formula, space group, functional, remark, result, observed
PdH, Fm-3m, derived from r²SCAN and from the RPA on formation and cohesion (on PBE's orbitals), -, formation energy correction (RPA) 0.06 eV atom⁻¹, -
CNBr, Pmmn, HSE06+D3, -, E_f 0.53 eV atom⁻¹, formation enthalpy 33.58 kcal/mol (298 K)
Na2O2, Pnma, r2SCAN, -, D_calc 2.66 g cm⁻³; decomposition energy ΔEd (compound minus competing phases) -81 meV per atom; cohesive energy (E_coh) 3.15 eV atom⁻¹, "Na2O2 (hexagonal, P-62m): density 2.6 g/cm³"
PbCdTe2, P212121, r²SCAN+rVV10, -, incompressibility 33 GPa, -
LiFe2N2, Cc, r2SCAN, -, cell volume per atom 10.7 Å^3/atom, -
Li4CrMn2P3, C2/m, r2SCAN, -, calculated minimum direct band gap 0.48 eV, -
Rb2Tl2Al3F13, P2/m, r²SCAN+rVV10, -, net magnetic moment μ 0.00 μ_B/atom, -
WIrB4, P-6m2, r2SCAN, -, cell volume per atom 9.4 Å^3/atom, -
Be2(CO3)F2, Cmm2, r2SCAN, -, ε∞ (r2SCAN) 1.96, -
CsHoCdTe3, Cmcm, r2SCAN, -, D_calc 5.77 g cm⁻³; decomposition energy ΔEd (compound minus competing phases) -16 meV per atom, "density 5.977 g/cm³ (orthorhombic, X-ray density)"
LuAgF4, P-1, HSE06, -, calculated band gap 4.53 eV, -
SbO2H5Cl6, C2/c, r²SCAN+D4, -, E_f -0.98 eV atom⁻¹, -
CsMnBr3, Pm-3m, r²SCAN+U+rVV10, -, D_calc 4.57 g cm⁻³; decomposition energy ΔEd (compound minus competing phases) 24 meV per atom, "CsMnBr3 (CsNiCl3 type, P63/mmc): density 4.34 g/cm³ (X-ray density)"
KDy2NiO5, Pnma, r²SCAN+U, 4f levels left out, calculated minimum direct band gap 0.84 eV, -
NaCa2TiO4, C2/c, r2SCAN, -, cell volume per atom 12.3 Å^3/atom, -
Lu3MgAu2In3, P-62m, r2SCAN, -, cell volume per atom 22.2 Å^3/atom, -